LaHgHfP3 (P21/m) by PBEsol => formation energy -0.88 eV/atom